Simulation summary

1. Co in Fm-3m, No. 225, Br bound to a monovacancy, FM state, Br 12-fold coordinated to Co: r2SCAN on rescaled RPBE geometries (remark: not checked against measurements; the small cell strains the interstitial, raising its energy; this functional tends to overestimate metals' moments) binding energy of interstitial Br to the vacancy (positive if they attract, without zero-point energy) 5.25 eV, binding energy of interstitial Br to the vacancy (positive if they attract, with zero-point energy from RPBE) 5.28 eV
2. Ni2Al3 in P-3m1, No. 164, Br bound to the Ni vacancy, Br at a site neighboring 7 Al: PBEsol on rescaled r2SCAN geometries (remark: not checked against measurements; the lowest interstitial has a host atom off its site, which may take a high barrier to reach) binding energy of interstitial Br to the vacancy (positive if they attract, without zero-point energy) 1.34 eV, binding energy of interstitial Br to the vacancy (positive if they attract, with zero-point energy from r2SCAN) 1.34 eV
3. TiAl3 in I4/mmm, No. 139, Br bound to the Ti vacancy, Br with 3 Ti and 9 Al neighbors, one Al leaving its site to form the antisite Al_Ti: r2SCAN+rVV10 on rescaled r2SCAN geometries (remark: not checked against measurements) binding energy of interstitial Br to the vacancy (positive if they attract, without zero-point energy) 3.64 eV, binding energy of interstitial Br to the vacancy (positive if they attract, with zero-point energy from r2SCAN) 3.63 eV
4. Mo3Si in Pm-3n, Br trapped at a vacancy of Mo, Br next to 6 Mo and 3 Si: DFT-r2SCAN (remark: not checked against measurements; the small cell strains the interstitial, raising its energy) binding energy of interstitial Br to the vacancy (positive if they attract, without zero-point energy) 7.27 eV, binding energy of interstitial Br to the vacancy (positive if they attract, with zero-point energy) 7.29 eV